Crystal	Symmetry	Case	Theory	Remark	Result
LiCN4H2O	P-1	sheet, 2 layers	rVV10	-	electron affinity χ 1.77 eV
Co2Fe3Ge3Ni	Amm2	-	r2SCAN	-	average DOS within approximately ±0.4 eV of the Fermi level 0.666 states/eV per atom; spin polarisation of the electronic states near the Fermi level -52.81 %; highest spin moment of any atom 2.772 Bohr magnetons
CrIrO8Sc2	Cmmm	point defect Cr_Sc^0, 24-atom cell	LAK	-	average DOS within approximately ±0.4 eV of the Fermi level 0.311 states/eV per atom; spin polarisation of the electronic states near the Fermi level 70.27 %; cell spin magnetic moment 8.975 Bohr magnetons; highest spin moment of any atom 2.408 Bohr magnetons
NiSiTa	R-3m	point defect Al_Si, 1 in 8	HSE06	doubtful: it includes the strain energy of another functional's geometry	substitution energy E_sub 0.21 eV